Formula & Case & Theory & Remark & Spacing of the (q/q−1) and (q+1/q) charge transition levels, U_eff = ε(q/q−1) − ε(q+1/q), at q = -2 [eV] & Spacing of the (q/q−1) and (q+1/q) charge transition levels, U_eff = ε(q/q−1) − ε(q+1/q), at q = -3 [eV] \\
\hline
Si-site vacancy in the interface region of SiO$_2$ on a 4H-SiC(1$\bar{1}$00) substrate & 4-fold C-coordinated site in 4H-SiC, 3.7 Å away from interface 1 & HSE06 & one site in one model; this method missed its lab check & 0.58 & 0.45 \\